Computed values

crystal, symmetry, case, functional, remark, result
amorphous Al2O3 with 7.2 OH/nm², -, "reaction O-H* + MoO2Cl2 → O-MoO2Cl* + HCl at a full inhibitor layer of butyl(dimethylamino)dimethylsilane (bound by SiMe2(nBu)(NMe2) + H* → SiC6H15* + C2H7N; 2.7 per nm²), less one molecule per cell,, 1.11 nm² supercell", HSE06-D3(BJ)//r²SCAN+rVV10, not checked against measurements; one patch of a glass that a learned potential made; the reference layer relaxed to a lower form; the slab has a lower form, transition-state energy (relative to the separated reactants) -0.28 eV; activation barrier (from the adsorbed state) 0.87 eV; reaction energy (from the separated reactants to the adsorbed products) -0.82 eV; reaction energy (from the separated reactants to the separated products) -0.58 eV
P21/c monoclinic phase of ZrO2 with Ca dopants at 3.12% of cation sites and charge-neutralizing O vacancies at 1.56% of sites, -, "fully relaxed, single Zr31CaO63 SQS", r²SCAN+rVV10, -, mean Born effective charge of Ca 2.55 e; mean Born effective charge of Zr 5.27 e; mean Born effective charge of O -2.63 e
gas-phase reaction Te(OSiMe3)2 → Te(OSiMe3) + OSiMe3, -, -, a collision-limit estimate on ωB97M-V//PBE0-D3(BJ), not checked against measurements, log10 of an upper bound on the high-pressure rate constant in s⁻¹ (200 °C) -12.0; log10 of an upper bound on the high-pressure rate constant in s⁻¹ (300 °C) -6.4; log10 of an upper bound on the high-pressure rate constant in s⁻¹ (400 °C) -2.4
α-quartz SiO2, P3221, "B on Si's site next to S on O's site, charge +2, C1 symmetry, local vibrational mode: the highest of 2", r2SCAN, "its lab check passed, but had no case like this", isotope shift of the harmonic wavenumber (¹⁰B in place of ¹¹B at the defect's B) 47.0 cm-1
m-zirconium(IV) oxide, -, "zirconium-site titanium, charge -2, spin 1, about C1 symmetry, nucleus: Ti with 7 O at 2.15 to 2.35 Å, part of the defect and with the most spin", r²SCAN on HSE06 geometries, not checked against measurements, quadrupole coupling eQVzz/h of ⁴⁷Ti -18.8 MHz
CH3CO* → CH3C* + O* on Ru(0001), -, -, r²SCAN+rVV10//rev-vdW-DF2, not checked against measurements, reaction energy (each species adsorbed separately) -1.37 eV
"In0.5Ga0.5P(001)-(2×2):H, with the reaction site excluded from the H coverage", -, "reaction CH3* → CH3(g) (desorption of a radical) at a surface P atom, one H on each dimer, a neighbouring P bears H, 1.28 nm² cell", r²SCAN+rVV10, not checked against measurements; one random arrangement of the alloy, desorption energy 3.00 eV
amorphous phase of In-Ga-Zn-O with 2:1:1 cation stoichiometry, -, "O atom (neighbours Ga at 1.97 Å (which has 5 O), Zn at 1.97 Å (4 O), In at 2.07 Å (4 O), In at 2.56 Å (4 O); 2.75 Å from the defect) at an O vacancy (charge +1; the missing O was bonded to 3 In and 1 Zn; nearest metals Zn at 1.9 Å, In at 2.0 Å, In at 2.4 Å, In at 2.7 Å and Zn at 3.5 Å)", LAK on r²SCAN geometries, a learned potential made the glass; this form is never the stable one in HSE06, net s spin on the atom (in its PAW sphere) 0.005 electrons; net p spin on the atom (in its PAW sphere) 0.070 electrons